First-principles data

We ran DFT-PBEsol on neutral antisite W on the Ti sublattice in TiW (Pm-3m) (Ti-rich case, periodic cell with 32 atoms) and found that its formation energy is -0.7 eV.

When a neutral W vacancy (next to 3 S and 3 Te) in W2SSeTe2 (P3m1) (24-site supercell, all Δμ = 0 relative to the elemental phases) is calculated with optB88-vdW, the formation energy is 2.8 eV.

When a neutral Zn vacancy in Mg2ZnO3 (Immm) (+1.5% biaxial strain in the (001) plane (cubic {110}), 30-atom supercell, referenced to the pure elements) is calculated with PBE+D3(BJ) (remark: doubtful: it includes the strain energy of another functional's geometry), the formation energy is 5.7 eV.

When neutral antisite Co on the Fe sublattice (site 4 of 4) in MnFe6Co (Amm2) (32-site supercell, all Δμ = 0 relative to the elemental phases) is calculated with DFT-PBEsol, the formation energy is 0.1 eV.

When a neutral Br vacancy (site 2 of 6) in PbBr2 (P3m1) (Br-rich case, periodic cell with 36 atoms) is calculated with rVV10, the formation energy is 3.0 eV.

We ran LAK on a neutral Si-on-Mo antisite in MoSi3C4 (P3m1) (32-atom cell, from the pure elements) (remark: doubtful: it includes the strain energy of another functional's geometry) and found that its formation energy is -0.7 eV.

We ran PET-OMat-S (machine-learned potential) on neutral antisite Hf on the Ti sublattice (site 1 of 2) in HfZrTi2O8 (P2) (36-site supercell, all Δμ = 0 relative to the elemental phases) and found that its formation energy is -1.5 eV.

We ran DFT (LDA) on neutral antisite Ag on the Mg sublattice in MgAgSb (I-4m2) (24-atom supercell at +1.2% equibiaxial strain parallel to (001), pure elements as reservoirs) (remark: doubtful: it includes the strain energy of another functional's geometry) and found that its formation energy is 1.2 eV.

When a neutral O vacancy (site 2 of 3) in GeSi3O8 (Cmmm) (24-site supercell, all Δμ = 0 relative to the elemental phases) is calculated with revPBE+D3(BJ) (remark: doubtful: it includes the strain energy of another functional's geometry), the formation energy is 5.2 eV.

We ran MS2 on neutral antisite Al on the Ru sublattice in LaAlRu (Imma) (biaxially strained by +2.25% in the (001) plane (ordered-cell indices), supercell of 24 atoms, chemical potentials of the pure elements) (remark: doubtful: it includes the strain energy of another functional's geometry) and found that its formation energy is 0.4 eV.

We ran r²SCAN+rVV10 on neutral antisite Se on the Te sublattice in Mo2Se3Te (P3m1) (24-site supercell, all Δμ = 0 relative to the elemental phases) (remark: doubtful: it includes the strain energy of another functional's geometry) and found that its formation energy is -0.9 eV.

When neutral antisite Te on the Se sublattice in a sheet of Bi2Te2Se (-1% equibiaxial in-plane strain on a 35-atom cell, with the pure elements as reservoirs) is calculated with MACE-MPA-0 (machine-learned potential), the formation energy is 0.5 eV.

When a neutral Si vacancy in natisite-type Li2TiSiO5 (36-site supercell, all Δμ = 0 relative to the elemental phases) is calculated with MACE-MPA-0 (machine-learned potential), the formation energy is 14.1 eV.

When neutral antisite Sb on the Bi sublattice in Rb2Mg2SbBi (P4mm) (24-site supercell, all Δμ = 0 relative to the elemental phases) is calculated with DFT-PBE, the formation energy is -0.3 eV.

We ran DFT-PBE on neutral antisite Al on the In sublattice (site 3 of 3) in In3Al2AsSb4 (Cm) (30-site supercell, all Δμ = 0 relative to the elemental phases) (remark: doubtful) and found that its formation energy is -0.1 eV.

When a neutral N vacancy (site 5 of 8) in GeSi5N8 (Pm) (28-site supercell, all Δμ = 0 relative to the elemental phases) is calculated with TPSS (remark: doubtful: it includes the strain energy of another functional's geometry), the formation energy is 4.1 eV.

We ran WC on neutral antisite In on the Ga sublattice in InGaAl2O6 (R3) (40-site supercell, all Δμ = 0 relative to the elemental phases) (remark: doubtful: it includes the strain energy of another functional's geometry) and found that its formation energy is 1.1 eV.

We ran r²SCAN+D4 on a neutral Al vacancy (site 4 of 4) in kyanite (Al2SiO5) (P-1) (32-atom cell, from the pure elements) (remark: doubtful: it includes the strain energy of another functional's geometry) and found that its formation energy is 13.2 eV.

When neutral O in an interstitial position in WMoSeTe3 (P3m1) (24-site supercell, all Δμ = 0 relative to the elemental phases) is calculated with rev-vdW-DF2, the formation energy is 0.6 eV.

We ran PET-OMat-S (machine-learned potential) on a neutral N vacancy in wurtzite GaN (Ga-rich case, periodic cell with 36 atoms) and found that its formation energy is 1.8 eV.

When a neutral Ge vacancy (site 3 of 7) in SnGe7 (P3m1) (Sn-rich case, periodic cell with 32 atoms) is calculated with MACE-MPA-0 (machine-learned potential), the formation energy is 2.2 eV.

We ran DFT-PBE on a neutral N vacancy (site 1 of 4) in alpha-Ge3N4 (N-rich case, periodic cell with 28 atoms) (remark: doubtful) and found that its formation energy is 2.4 eV.

We ran DFT-PBE on a neutral O vacancy in ZnCr2O4 (I4_1/amd) (28-site supercell, all Δμ = 0 relative to the elemental phases) and found that its formation energy is 4.5 eV.

We ran PET-OMat-S (machine-learned potential) on a neutral N vacancy (site 2 of 2) in beta-Si3N4 (Si-rich case, periodic cell with 28 atoms) and found that its formation energy is 2.7 eV.

We ran LAK on neutral H in an interstitial position in hexagonal HfB2 (24-atom supercell at +1.6% equibiaxial strain parallel to (0001), Hf-rich growth conditions) and found that its formation energy is 1.9 eV.

We ran WC on a neutral H vacancy in NaHS (P2_1/m) (36-site supercell, all Δμ = 0 relative to the elemental phases) (remark: doubtful: it includes the strain energy of another functional's geometry) and found that its formation energy is 1.6 eV.

When a neutral Nb vacancy in A15 Nb3Ge (Ge-rich case, periodic cell with 32 atoms) is calculated with vdW-DF-cx (remark: doubtful: it includes the strain energy of another functional's geometry), the formation energy is 1.8 eV.

When neutral antisite Te on the W sublattice (next to 6 Se) in W2Se3Te (P-3m1) (36-site supercell, all Δμ = 0 relative to the elemental phases) is calculated with DFT (LDA) (remark: doubtful: it includes the strain energy of another functional's geometry), the formation energy is 4.2 eV.

We ran DFT-r2SCAN on a neutral Zn vacancy (next to 3 Se and 1 Te) in Hg3Zn2SeTe4 (Cm) (30-site supercell, all Δμ = 0 relative to the elemental phases) and found that its formation energy is 1.8 eV.

We ran vdW-DF-C09 on neutral antisite P on the Al sublattice in cubic AlP (P-rich case, periodic cell with 54 atoms) (remark: doubtful: it includes the strain energy of another functional's geometry) and found that its formation energy is 1.7 eV.

We ran DFT (LDA) on a neutral N vacancy (site 2 of 3) in YSc4N5 (Immm) (30-site supercell, all Δμ = 0 relative to the elemental phases) (remark: doubtful: it includes the strain energy of another functional's geometry) and found that its formation energy is 3.8 eV.

When neutral antisite Zn on the Mg sublattice (site 2 of 3) in Mg6CdZnO8 (P4/mmm) (32-site supercell, all Δμ = 0 relative to the elemental phases) is calculated with PET-OMat-S (machine-learned potential), the formation energy is 2.8 eV.